DFT results

Calculations on NbAs2 (20-1) deposited on Ga7Te10 (01-12) with r2SCAN+rVV10 with HSE06 band edges (remark: this method failed a lab check: a barrier's change between two metals on one substrate) yield an electron barrier of 0.858 eV and a hole barrier of 0.629 eV.
Calculations on YGe3 (010) on CoSi2 (110) with r2SCAN+rVV10 yield a work of separation of 2.92 J/m², a shortest distance across of 2.35 Å and a contact potential of 0.104 eV.
Calculations on Si (001) covered by NiAl with r2SCAN with HSE06 band edges (remark: this method failed a lab check: a barrier's change between two nitrides or other such compounds on Si or Ge) yield an electron barrier of 0.475 eV and a hole barrier of 0.644 eV.
With r2SCAN, we obtain for AlPt4Pd3 (I4/mmm) (remark: the magnetic order is undecided) a magnetic moment of 0.07 μB per atom.
Calculations on C2/m Y2Si2O7(110) on P63/mmc LaSeF(10-10) with r2SCAN+rVV10 yield a work of separation of 0.845 J/m², a shortest distance across of 2.18 Å and an interface dipole of -0.0428 eV.
Calculations on CuTe (001) on rhombohedral GeTe (11-20) with r2SCAN+rVV10 yield a shortest distance across of 3.60 Å and an interface dipole of -0.137 eV.
With r2SCAN+rVV10, we obtain for R-3m RbHoS2(10-14) on P4mm BaTiO3(210) a work of separation of 1.45 J/m², a shortest distance across of 2.25 Å and an interface dipole of -0.252 eV.
Calculations on SrGeTeO6 (11-20) on TiO2 (101) (P42/mnm) with r2SCAN+rVV10 yield a work of separation of 1.63 J/m², a shortest distance across of 1.88 Å and an interface dipole of -0.140 eV.
With r2SCAN+rVV10 with HSE06 band edges, we obtain for Ag (100) deposited on t-ZrO2 (001) (remark: this method failed a lab check: a barrier's change between two metals on one substrate) an electron barrier of 0.989 eV and a hole barrier of 4.70 eV.
With HSE06 + spin-orbit coupling, we obtain for the GaAs0.6875P0.3125–Hg0.1875Zn0.375Mg0.4375S heterointerface, (110) orientation, at the in-plane lattice constant of GaAs a hole barrier from the first layer into the second of 1.54 eV, a computed first layer's gap of 1.50 eV and a computed second layer's gap of 2.83 eV.
With r2SCAN with HSE06 band edges, we obtain for MoSi2 on BeTe(110) (remark: this method failed a lab check: a barrier's change between two contacts on one III–V crystal; this method failed a lab check: a barrier's change between two nitrides or other such compounds on Si or Ge) an electron barrier of 1.79 eV and a hole barrier of 0.620 eV.
With r2SCAN+rVV10, we obtain for Pd (100) on Tl2PtCl6 (100), coincidence cell 3 (remark: this method failed a lab check: work of separation) a work of separation of 0.913 J/m².